r2SCAN predicts that InGeO3 [P-31m] has a V/N of 15 Å^3/atom.
PBEsol+DMFT gives PtSnNbS<sub>6</sub> [P3m1] a largest long-lived d-shell local moment in the paramagnetic state of 0.238 Bohr magnetons, an instantaneous d-shell moment (maximum over sites) of 1.683 Bohr magnetons and a quasiparticle mass renormalisation of 1.174.
Experimentally, ZrO2 (phase not stated) has a static permittivity of 24 (approximate, gate dielectric). PBEsol gives zirconium dioxide [C2/m] a total (electronic + ionic) dielectric constant of 16.
TM gives Sn<sub>3</sub>Ni<sub>2</sub>Cu<sub>4</sub>Sb<sub>3</sub> [R32] (remark: doubtful: the cell isn't fully relaxed) a V/N of 18 Å^3/atom.
SevenNet-l3i5 (machine-learned potential) predicts that potassium hexafluororuthenate(V) [R-3] has an elastic modulus C<sub>44</sub> of 8.91 GPa, a Poisson's ratio from the Hill-averaged bulk and shear moduli of 0.159, a longitudinal sound speed in the polycrystalline material of 2.148 km s⁻¹, a v<sub>t</sub> (polycrystal) of 1.368 km s⁻¹ and a Debye temperature (elastic) of 166.1 K.
PBEsol gives GaAlSc<sub>6</sub>Si<sub>4</sub> [C2/m] ((001) in-plane biaxial strain of -0.8%) a D(E) averaged from about 0.4 eV below to about 0.4 eV above E<sub>F</sub> of 0.546 states/eV per atom, an energy relative to the unstrained structure of 1.906 meV/atom and an average in-plane stress (σ<sub>xx</sub> + σ<sub>yy</sub>)/2 (tensile > 0) of -2.153 GPa.
r2SCAN gives GaInN<sub>2</sub> [P3m1] (under uniaxial strain of -2% in the [0001] direction) (remark: without LO-TO splitting) a highest-frequency Γ mode without LO–TO splitting of 673 cm^-1.
PBEsol gives ZnZr<sub>2</sub>Mg<sub>2</sub> [I4/mmm] a bulk modulus B<sub>0</sub> of 71 GPa.